DFT results

1. Heusler ScCu2Al: r2SCAN meta-GGA modulus of rigidity 57 GPa, E-modulus 147 GPa
2. Hf3AlC2 MAX phase: r2SCAN+rVV10 E_f -0.93 eV/atom
3. SrZrP2 in R-3m: r2SCAN meta-GGA modulus of rigidity 55 GPa, E-modulus 134 GPa
4. FeZn2 in Cmcm: r2SCAN meta-GGA magnetization M 0.85 μ_B/atom
5. Rb2DyP5O15 in Cc: r2SCAN meta-GGA K_0 63 GPa
6. Ag2HgSiSe2S2 in C2: HSE06 hybrid DFT calculated E_g^dir 1.54 eV, calculated energy gap including spin-orbit interaction 1.37 eV
7. 3R-CuCrO2: r2SCAN+U modulus of rigidity 57 GPa, E-modulus 155 GPa
8. CaLaSn2 in Amm2: r2SCAN meta-GGA modulus of rigidity 29 GPa, E-modulus 74 GPa
9. Ca3(BO3)P in P6_3/mmc: Boltzmann equation in r2SCAN+rVV10 relative coherence contribution to the lattice thermal conductivity at 300 K (dispersion-corrected r2SCAN) 8.17 %, lattice thermal conductivity anisotropy ratio κ_max/κ_min at 300 K (BTE, r2SCAN) 1.14, lowest directional κ_L at 300 K (r2SCAN, phonon BTE) 3.63 W m⁻¹ K⁻¹, mean relative phonon linewidth at 300 K (dispersion-corrected r2SCAN) 2.3 %, direction-averaged lattice contribution to the thermal conductivity at 300 K from Boltzmann transport theory at the r2SCAN level 3.80 W m⁻¹ K⁻¹
10. cubic RbNiF3 in Pm-3m, temperature: 300, grain: 20: HSE06 hybrid DFT (remark: without scattering by spins) lattice thermal conductivity along the most conductive direction at 300 K from the Boltzmann transport equation with HSE06 4.34 W m⁻¹ K⁻¹, average isotopically pure lattice thermal conductivity at 300 K (BTE, HSE06) 4.37 W m⁻¹ K⁻¹, κ_ph(300 K) along a from HSE06 Boltzmann transport calculations 4.34 W m⁻¹ K⁻¹, bb component of the lattice thermal conductivity tensor at 300 K (BTE with HSE06 force constants) 4.34 W m⁻¹ K⁻¹, phonon thermal conductivity along c at 300 K from Boltzmann transport calculations with the HSE06 hybrid functional 4.34 W m⁻¹ K⁻¹
11. rhombohedral Ni3Se2 in R32, (21-31) face, NM calculation: r2SCAN meta-GGA surface energy σ 0.74 J/m²
12. CaWO4 in I41/a, temperature: 300: HSE06 hybrid DFT lattice thermal conductivity along the most conductive direction at 300 K from the Boltzmann transport equation with HSE06 2.42 W m⁻¹ K⁻¹, average isotopically pure lattice thermal conductivity at 300 K (BTE, HSE06) 2.39 W m⁻¹ K⁻¹, 4ph share of the total scattering rate of heat-carrying phonons at 300 K (HSE06 phonon BTE) 5.7 %, Λ_50 at 300 K (phonon BTE, HSE06) 7.5 nm, κ_ph(300 K) along a from HSE06 Boltzmann transport calculations 2.42 W m⁻¹ K⁻¹, bb component of the lattice thermal conductivity tensor at 300 K (BTE with HSE06 force constants) 2.42 W m⁻¹ K⁻¹ [measured: thermal conductivity 4.6 W/(m K) (single crystal)]